Mg₂CoPN₄ in I-42m was studied in HSE06 (remark: doubtful: it includes the strain energy of another functional's geometry), where its ΔH_f equals -0.61 eV atom⁻¹.

Within SevenNet-l3i5 (machine-learned potential), NbCo₆Ag₅ in Cmmm is found to have a ΔH_f of 0.32 eV atom⁻¹.

In₃AuSb₄ in P4/mmm was studied in PBEsol, where its ΔH_f equals -0.01 eV atom⁻¹.

Ni₃C in Pnma was studied in rSCAN (remark: doubtful: it includes the strain energy of another functional's geometry), where its ΔH_f equals 0.07 eV atom⁻¹. Experiment gives Ni3C (R-3c) a formation enthalpy of 38.5 kJ/mol (298 K).

Sn6AlGaN2 in Amm2 was studied in PBEsol, where its ΔH_f equals 0.25 eV atom⁻¹.

Within PBEsol, Fe₃Co₂PtNi₆ in Pm is found to have a ΔH_f of -0.05 eV atom⁻¹.

Mg₇Li in P-6m2 was studied in PBEsol, where its ΔH_f equals -0.02 eV atom⁻¹.

Sr₂PdO₃ in Immm was studied in r2SCAN, where its ΔH_f equals -2.32 eV atom⁻¹.

CdClI in P2/m was studied in r²SCAN+D3(BJ), where its ΔH_f equals -1.16 eV atom⁻¹.

Sr₂PdH₄ in I4/mmm was studied in PBEsol, where its ΔH_f equals -0.57 eV atom⁻¹.

CuBeSe₂ in I-42d was studied in r2SCAN, where its ΔH_f equals -0.50 eV atom⁻¹.

Ca₂CdO₃ in C2/m was studied in LDA (remark: doubtful: it includes the strain energy of another functional's geometry), where its ΔH_f equals -2.63 eV atom⁻¹.

Within PET-OMat-S (machine-learned potential), W2RuAg in P4/mmm is found to have a ΔH_f of 0.44 eV atom⁻¹.

Cu2SiSe3 in Cc was studied in AM05 (remark: doubtful: it includes the strain energy of another functional's geometry), where its ΔH_f equals -0.18 eV atom⁻¹.

Pb₃Au₂Zn₂P₄ in P-3m1 was studied in PET-OMat-S (machine-learned potential), where its ΔH_f equals -0.07 eV atom⁻¹.

Zn₂HfSiO₆ in R3 was studied in SevenNet-0 (machine-learned potential), where its ΔH_f equals -2.33 eV atom⁻¹.